Computed values

- Ba-Co-Sn compound BaCoSn [P4/nmm, tetragonal]: r²SCAN+rVV10 modulus of rigidity (G) 20.7 GPa, Young's modulus 52.3 GPa, Poisson's ratio ν 0.26, density 6.22 g/cc, bulk modulus B 35.9 GPa, universal anisotropy index (5G_V/GR + KV/KR − 6) 1.4
- Eu₂BN₂Br [R3̄m, rhombohedral]: DFT-r2SCAN modulus of rigidity (G) 17.9 GPa, Young's modulus 48.1 GPa, Poisson's ratio ν 0.34, density 5.64 g/cc, bulk modulus B 51.5 GPa, universal anisotropy index (5G_V/GR + KV/KR − 6) 1.0